Computed values

## ZnMnTeSe in R3m, at 300 K
r²SCAN+rVV10 results
lattice thermal conductivity: 11 W/(m K)
isotopically pure lattice thermal conductivity: 11 W/(m K)
lattice thermal conductivity in 100 nm grains: 5.0 W/(m K)
lattice thermal diffusivity: 7.2 mm²/s
isochoric heat capacity: 1.50 MJ/(m³ K)
heat capacity weighted anharmonic linewidth percent of frequency: 1.2

## ZnGa2Te4 in P-42m, no. 111, electrons as charge carriers
HSE06 + spin-orbit coupling results
Seebeck coefficient at 600 K (doping 1e+18 per cm³): -496 μV/K
Seebeck coefficient at 600 K (doping 1e+19 per cm³): -305 μV/K
Seebeck coefficient at 600 K (doping 1e+20 per cm³): -143 μV/K

## CdZnTeSe in I2_12_12_1, no. 24
r²SCAN+rVV10 results
highest phonon frequency: 218 cm-1
highest longitudinal phonon frequency at gamma: 218 cm-1
mean phonon frequency: 126 cm-1
Debye temperature of the mean phonon frequency: 241 K
widest phonon gap: 0 cm-1
zero point energy: 23.4 meV/atom

## ZrTeSeS in P2_1/m, no. 11
r²SCAN+rVV10 results
remark: may be too low, without LO-TO splitting
highest phonon frequency: 330 cm-1

## ZnMnTi(PO4)3 in Cc
r²SCAN+U results
rms displacement along one axis at 298 K (Zn): 0.131 Å
rms displacement along one axis at 298 K (Mn): 0.075 Å
rms displacement along one axis at 298 K (Ti): 0.072 Å
rms displacement along one axis at 298 K (P): 0.074 Å
rms displacement along one axis at 298 K (O): 0.105 Å

## SnNbO4 in Cm, no. 8
HSE06 results
electronic permittivity: 5.31
refractive index: 2.30
birefringence: 0.046
reflectance below the gap: 0.156
electronic polarisability: 11.2 Å³ per formula unit

## Ca2V2O7 in C2/m, no. 12, valence-band holes
r²SCAN + spin-orbit coupling results
Seebeck coefficient at 300 K (doping 1e+18 per cm³): 740 μV/K
Seebeck coefficient at 300 K (doping 1e+19 per cm³): 541 μV/K
Seebeck coefficient at 300 K (doping 1e+20 per cm³): 344 μV/K
Seebeck coefficient at 300 K (doping 1e+21 per cm³): 159 μV/K

## ScS in P63/mmc
r²SCAN results
plasma energy (a): 3.2 eV
plasma energy (c): 1.8 eV